Simulation summary

* intermetallic RbPdCd3 (10-14) (R-3m): r2SCAN+rVV10 surface energy 0.6 J/m²
* intermetallic Hf2Ti3Ga4 (010) (P2_1/c): r²SCAN surface energy 2.1 J/m²
* intermetallic LiMgPdSn (110) (F-43m): r²SCAN surface energy 0.9 J/m²
* Tm4As3Se (100) (I4/mmm): r²SCAN surface energy 0.7 J/m²
* niobium monoarsenide (11-20) (P-6m2): r²SCAN surface energy 2.1 J/m²
* potassium bismuth oxide K3BiO3 (I-43m), (310) slab: r²SCAN surface energy 0.3 J/m²
* cobalt triantimonide skutterudite (301), no spin: r²SCAN (remark: may be polar) surface energy 1.0 J/m²
* Na2CdSnS4 (I-4), (101) surface: r²SCAN (remark: may be polar) surface energy 0.4 J/m²
* zinc tin bismuth arsenide ZnSnBiAs (R3m), (11-26) slab: r2SCAN+rVV10 surface energy 0.5 J/m²
* intermetallic CoIn8 (10-11) (P-62m): r²SCAN surface energy 0.5 J/m²
* copper rhodium oxide Cu2RhO5 (C2/c), (10-1) slab: r²SCAN surface energy 0.9 J/m²
* Mg7PbAg16Ge8O32 (100) (I-4): r²SCAN (remark: perhaps lowered by a distortion) surface energy 1.3 J/m²